Computed values

PBEsol predicts that NaTbS₂ in R-3m has a calculated band gap of 0.2 eV. PBEsol+SOC gives InCoF6 in R-3 a calculated band gap of 0.0 eV. HSEsol gives OF₂ in Pnma (at 2 GPa) a calculated band gap of 5.0 eV. HSE06 gives brookite (TiO₂) a calculated band gap of 3.8 eV. Experiment gives TiO2 (Pbca) a band gap of 3.2 eV (brookite, approximate). M05 gives BaB2O3F2 in P31m a calculated band gap of 10.4 eV. PBEsol predicts that Mg₂Cd₂ZnSe₅ in Cm has a calculated band gap of 1.3 eV. HSE06 gives ordered Si₁.₅Ge₀.₅C₃ in Cm (+2.4% uniaxial strain along [100], other dimensions held) a calculated band gap of 1.1 eV. HSE06 predicts that K₂CuAuC₄ in P4/mmm (on the lattice of Rb2CuAuC4) has a calculated band gap of 2.9 eV.